First-principles data

crystal  symmetry  system  method  result
CuAu-ordered Ga2AsP  P-4m2  -4.5% biaxial strain in the (001) plane, other dimensions held  r²SCAN+D3(BJ)  mean electron mass 0.31 electron masses
trigonal GeBi₃SbTe₇  P3m1  +2.4% biaxial strain in the (0001) plane, other dimensions held  HSE06@PBE  computed smallest direct gap 0.805 eV